Crystal  Symmetry  Method  Result
YCo2Ni  R-3m  DFT-r2SCAN  Y 4d PDOS per atom integrated over occupied states 2.4; Y 4d-band center vs. EF (occupied states) -2.40 eV; Co 3d PDOS per atom integrated over occupied states 7.8; Co 3d-band center vs. EF (occupied states) -2.30 eV; Ni 3d PDOS per atom integrated over occupied states 8.9; Ni 3d-band center vs. EF (occupied states) -1.70 eV
monoclinic Hf2CoNi6  C2/m, No. 12  DFT-r2SCAN  net magnetization 0.26 Bohr magnetons per atom
triclinic RbNpH2Br8  P-1, No. 2  r²SCAN+rVV10 shifted to the HSE06 gap  static index of refraction (electronic only) 1.90; clamped-ion dielectric permittivity ε(∞) 3.61; refractive index at 589 nm 2.09; long-wavelength refractive-index anisotropy 0.085; birefringence (λ = 589 nm) 0.162; threshold energy for direct absorption of 1 per micrometer 2.32 eV
tetragonal YFeRh4Ga2  P4/mmm, No. 123  DFT-r2SCAN  wavelength of the reflectance dip 510 nm; dip reflectance 51 %
BaPtH6  R-3m  DFT-HSE06  calculated Eg^dir 4.16 eV; calculated E_gap with SO coupling 3.70 eV; calculated spin-orbit-corrected direct band-gap energy 4.12 eV
monoclinic TlCuScF6  C2, No. 5  r²SCAN+U  volume 17.1 Å3/atom
Ti3Rh5  Cmmm  DFT-r2SCAN  reflectance at a wavelength of 450 nm 60 %; reflectance at a wavelength of 550 nm 56 %; reflectance at a wavelength of 633 nm 56 %; reflectance at a wavelength of 650 nm 57 %
cubic AcMn3Cr4O12  Im-3, No. 204  r²SCAN+U  valence-band separation Ev1 − Ev2 within the VBM spin channel 0.00 eV